First-principles data

Crystal & Symmetry & Method & Remark & ΔH_mix relative to PbTe (Fm-3m) and HgTe (Fm-3m) [meV per atom] \\
\hline
Hg3PbTe4 & Pm-3m & MS2 & doubtful: the cell and its end members may not have kept one structure & 46.69 \\